Calculated properties

Ge4SeS3 [P-1, No. 2], tellurium-on-sulfur substitution (TeS), ordered alloy, Wyckoff position 2i, coordinated by 3 Ge at an average distance of 2.43 Å
functional: HSE06
dNN(Te–Ge) at q = 0: 2.70 Å
Δr(Te) from the lattice site, q = 0: 0.21 Å